DFT results

With mBEEF, we obtain for the (110) surface of MgLa3Al2 in P4/mmm (5.3 Å film) a N(E) within ~0.2 eV of EF of 0.953 states/eV per atom. With GGA-PBEsol, we obtain for V4MoPt5(110) surface in P4/mmm, tetragonal (d_slab = 5.7 Å) a N(E) within ~0.2 eV of EF of 1.153 states/eV per atom. With HSE, we obtain for the (110) surface of ScAg2Zn in P4mm (7.0 Å film) a N(E) within ~0.2 eV of EF of 0.516 states/eV per atom. With HSE, we obtain for MgYPdAg(110) surface in F-43m, cubic (d_slab = 7.2 Å) (remark: doubtful) a N(E) within ~0.2 eV of EF of 0.527 states/eV per atom. With GGA-PBEsol, we obtain for the (110) surface of La2ScZn in P4mm (5.0 Å film) a N(E) within ~0.2 eV of EF of 1.560 states/eV per atom. With r²SCAN+rVV10, we obtain for TaPt3Ni in C2/c, monoclinic a N(E) within ~0.2 eV of EF of 0.828 states/eV per atom. Calculations on CaAuZn2(001) surface in Cmcm, orthorhombic (d_slab = 10.2 Å) with LDA (remark: doubtful) yield a N(E) within ~0.2 eV of EF of 0.496 states/eV per atom. With LDA, we obtain for Au4Si(100) surface in C2221, orthorhombic (d_slab = 11.7 Å) a N(E) within ~0.2 eV of EF of 0.201 states/eV per atom. Calculations on a (101) film of HfPt2 (about 13 Å thick ({301} on the underlying tetragonal axes), with Ni for the outermost Pt) with GGA-PBEsol yield a N(E) within ~0.2 eV of EF of 0.522 states/eV per atom. Calculations on ordered Ta0.5Nb2.5W in I4/mmm, tetragonal with GGA-PBEsol yield a N(E) within ~0.2 eV of EF of 1.057 states/eV per atom. Calculations on the (010) surface of Pd5Se in C2/m (10.8 Å film) with r²SCAN+D3(BJ) yield a N(E) within ~0.2 eV of EF of 0.826 states/eV per atom. With PBEsol+SOC, we obtain for the (100) surface of NdRh2P2 in P4/nmm (4.1 Å film) (remark: doubtful: the cells may be in different spin or electronic states, so their differences needn't come from the stated change) a N(E) within ~0.2 eV of EF of 1.897 states/eV per atom and a largest absolute orbital contribution to an atom's magnetic moment of 2.066 μB. Calculations on the (001) surface of VW2Si6 in C222 (19.3 Å film) with GGA-PBEsol yield a N(E) within ~0.2 eV of EF of 0.408 states/eV per atom. Calculations on Ca2Pd2Au3(100) surface in C2/m, monoclinic (d_slab = 13.4 Å) with GGA-PBEsol yield a N(E) within ~0.2 eV of EF of 0.372 states/eV per atom. Calculations on Au2CuSn4(110) surface in C2/m, monoclinic (d_slab = 3.9 Å) with r²SCAN (remark: doubtful) yield a N(E) within ~0.2 eV of EF of 0.517 states/eV per atom. With HSE, we obtain for ZrRuPdGa(100) surface in I-4m2, tetragonal (d_slab = 4.2 Å) a N(E) within ~0.2 eV of EF of 0.442 states/eV per atom. With r²SCAN+SOC, we obtain for the (001) surface of AuCu3In in Imma (19.1 Å film) a N(E) within ~0.2 eV of EF of 0.285 states/eV per atom. Calculations on the (10-10) surface of Ru5Ir in P-62m (4.0 Å film) with HSE (remark: doubtful) yield a N(E) within ~0.2 eV of EF of 1.002 states/eV per atom. Calculations on Hf2O(010) surface in Pnnm, orthorhombic (d_slab = 8.5 Å) with r²SCAN+D3(BJ) yield a N(E) within ~0.2 eV of EF of 0.916 states/eV per atom. With GGA-PBEsol, we obtain for CuGaAl in P4/nmm, tetragonal a N(E) within ~0.2 eV of EF of 0.282 states/eV per atom. With GGA-PBEsol, we obtain for the (100) surface of CaFeNiAs2 in I-4m2 (4.0 Å film) (remark: not the ground state; doubtful: this method may have relaxed the cell to another structure than the given one) a N(E) within ~0.2 eV of EF of 0.406 states/eV per atom, a degree of spin polarisation around EF of 17.16 % and a largest local spin magnetic moment μ_spin of 1.899 μB. Calculations on a (010) film of TaIr2 (about 12 Å thick) with MS-B86bl yield a N(E) within ~0.2 eV of EF of 0.619 states/eV per atom. With LDA, we obtain for HfPdAu2(001) surface in Pmmn, orthorhombic (d_slab = 15.0 Å) a N(E) within ~0.2 eV of EF of 0.509 states/eV per atom. With HISS, we obtain for Ti3Cu2(110) surface in I4/mmm, tetragonal (d_slab = 6.5 Å) a N(E) within ~0.2 eV of EF of 0.723 states/eV per atom.